Computed values

heavily phosphorus-doped ZnSe (F-43m, 1.4×10²¹ dopant atoms/cm³ on 6.25% of the selenium sites), periodically doped with neutral impurities, r2SCAN cell parameters from before doping, excluding SOC by TASK on r2SCAN geometries (remark: not checked against measurements) → Fermi level below the valence band edge (undoped host with as many holes in jellium) 0.226 eV
near-interfacial V_Si center in a HfO2-on-Si(001) stack, in Si, d = 1.7 Å from interface 1 (top Si(001) face/HfO2), site CN = 4 (Si) by TASK (remark: one site in one model; a metastable level in HSE06; the defect moves or rebonds away from this site; includes a wider rearrangement of the stack; the carrier is trapped on other atoms nearby; the same calculation in HSE06 missed its lab check) → transition level above valence band of Si (-1/-2) 0.80 eV
the aqueous oxidation of the Si-Si bond of SiF2-Si on an edge of a ten-atom cage cut from silicon and capped with H, as on a (100) face (a cluster model of silicon) by H2O2 with HCl, 3 further explicit waters, etchant at 1 mol/L, its parts already together, multistep oxidation by ωB97M-V/C-PCM//B3LYP-D4 (remark: this method missed its lab check; the change with temperature is unreliable) → log10 of the Eyring rate per bond in s⁻¹ (80 °C, 1 mol/L of preassociated etchant) -2.0
clean Cu2O(111) surface, surface O atom (bonded to 3 Cu, and to Si of the adsorbate; 0.1 Å above the adsorbate-free surface's top heavy atom) beside reacted SiH2I2 (split into H2ISi (on Cu and O) and I (on Cu)), at a coverage of 0.81/nm² by r2SCAN on r2SCAN+rVV10 geometries (remark: another termination may be more stable; the surface is metastable, as it has a lower form; includes a rearrangement of the slab; other products may be lower) → Bader charge of O (ground state) -1.44 e, Bader charge of O (with the core hole, counting its charge) -0.91 e
hydroxylated cubic bixbyite In2O3(111) with 3.4 bridging OH groups per nm², reaction O-H* + MgCp2 → O-Mg(C5H5)* + CpH (first ligand exchange), 1.78 nm² surface cell by rev-vdW-DF2//r2SCAN+rVV10 (remark: r2SCAN+rVV10 missed its lab check on barriers; a higher saddle may lie on the way; a lower path may exist) → activation barrier (from the adsorbed state) 1.18 eV, transition-state energy (relative to the separated reactants) -0.16 eV, reverse barrier (from the adsorbed products) 1.35 eV, overall barrier (largest rise from any state to a later one, desorption included) 1.18 eV
Si0.5Ge0.5(100)-(2×1):H with one H per dimer atom, C atom (in C6H18AlN3; bonded to 3 H and N; C-N 1.46 Å; one of 4 alike) of reacted Al(NMe2)3 (inserted into a surface Ge-Si bond), at a coverage of 0.82/nm² by r2SCAN+rVV10 (remark: one random arrangement of the alloy; other products may be lower) → shortest bond length C-H 1.09 Å, longest bond length C-H 1.10 Å, height above the adsorbate-free surface's top heavy atom 3.2 Å
tungsten at the coincidence-lattice interface of copper (111) with the (0001) face of β-phase Si3N4, 0.50 nm² of interface per solute atom, surface cell ratio 9:1, relative rotation 0°, residual Si3N4 strain -0.3% / -0.3% by DFT-r2SCAN (remark: this method missed its lab check; an idealized interface, with no sites tried inside the Si3N4; the fracture surfaces are metastable; the conductor would break within itself first; holds only for this coverage, as the guest rebuilds the face; includes a transfer of charge that parted faces wouldn't have) → Rice-Wang change in the work of separation per solute atom (negative if embrittling) (solute on the Si3N4 fracture surface) -0.88 eV, change in the work of separation per area (solute on the Si3N4 fracture surface) -0.28 J/m²
VSi2 (P6_222), S interstitial migration, S takes an Si lattice site and ejects that atom along the path, in the (001) plane along its fastest direction, under 1 bar of S2 gas, ideal dilute solution with no compound formed by r2SCAN+rVV10 + harmonic transition-state theory on rescaled r2SCAN geometries and vibrations (remark: not checked against measurements; an unconverged hop may be higher; reaching this path from the most stable site may cost more) → log10 of the permeability in atoms/(m s) (100 °C) -54.7, log10 of the permeability in atoms/(m s) (400 °C) -22.9, log10 of the permeability in atoms/(m s) (800 °C) -8.1
beryllium- and hafnium-codoped wurtzite GaN, with 4.17% and 4.17% of cation sites occupied, respectively, 0 GPa, Ga44Be2Hf2N48 quasirandom supercell, single configuration, one polar domain by r2SCAN+rVV10 (remark: not checked against measurements) → piezoelectric constant e33 0.84 C/m², piezoelectric constant e31 -0.42 C/m², piezoelectric constant e15 -0.29 C/m², piezoelectric constant e31,f of a clamped film -0.65 C/m²
4H-SiC (P6_3mc), pair made of Ga on the Si site and B on the Si site, 4H polytype, charge -1, spin 1/2, on the hexagonal site of Si and the hexagonal site of Si, about C1 symmetry, nucleus: C with 4 Si at 1.88 to 1.89 Å, 2.96 Å from the atom with the most spin by DD-PBE0 on HSE06 geometries → isotropic ¹³C hyperfine coupling a 7.11 MHz, axial ¹³C hyperfine coupling b (A∥ = a + 2b) 6.81 MHz, net spin on the atom (in its Voronoi cell) 0.059 electrons
reaction Ir(C2H4)2(Cp)* → Ir(cyclo[CCHCHCHCH])(C2H4)2* + H* on Ir(111) precovered with 3.7 NH per nm², surface cell area 1.61 nm² by r2SCAN+rVV10//rev-vdW-DF2 (remark: the same calculation in rev-vdW-DF2 missed its lab check on clean surfaces' barriers; the layer has a lower arrangement that the search missed; the layer rearranges into a lower form than its reference; the search may have missed a lower arrangement of the layer; any barrier to entering the layer is left out) → energy of the transition state relative to the gas-phase reactant -0.90 eV
amorphous Ga-Zn oxide (Ga:Zn = 2:1), O atom (bonded to 3 Ga; 3.96 Å from the defect) at an O vacancy with one H 4.1 Å away (charge -1; as H on metal; the missing O was bonded to 2 Ga and 1 Zn; the metals nearest to the vacant site are Zn at 1.3 Å, Ga at 1.4 Å, Ga at 2.5 Å, Ga at 3.3 Å and Ga at 3.7 Å) by HSE06 on r2SCAN geometries (remark: such values missed their lab check; a learned potential made the glass; metals trap two of the electrons; includes a lasting rearrangement of the glass) → quadrupole coupling C_Q of ¹⁷O 6.10 MHz
reaction chd* → cyclo[CH2CHCHCHCHCH]* + H* on Rh(111) precovered with 9.9 F per nm², 1.01 nm² cell, chd: 1,3-cyclohexadiene by r2SCAN+rVV10//rev-vdW-DF2 (remark: the same calculation in rev-vdW-DF2 missed its lab check on clean surfaces' barriers; any barrier to entering the layer is left out; the slab's lower magnetic state isn't used) → energy of the transition state relative to the gas-phase reactant -2.80 eV
monoclinic HfO2 (P21/c), Y on Hf's site next to interstitial Li, charge +1, spin 1/2, about C1 symmetry, nucleus: Hf with 7 O at 2.04 to 2.20 Å, 2.1 Å from the atom with the most spin by r2SCAN on HSE06 geometries (remark: a lower, rearranged state exists) → net spin on the atom (in its Voronoi cell) -0.017 electrons
heavily carbon-doped BAs (F-43m, 1.1×10²¹ dopant atoms/cm³ on 3.12% of the boron sites), periodically doped with neutral impurities, r2SCAN cell parameters from before doping, excluding SOC by LAK on r2SCAN geometries (remark: the same calculation in HSE06 missed its lab check) → calculated change in the band gap on doping (between the host-like band edges) -0.061 eV
C (Fd-3m), Be-vacancy complex, charge -2, spin 1, about C3v symmetry, nucleus: Be with 3 C at 1.73 Å, part of the defect, 2.32 Å from the atom with the most spin by DFT-HSE06 → net p spin on the atom (in its PAW sphere) -0.027 electrons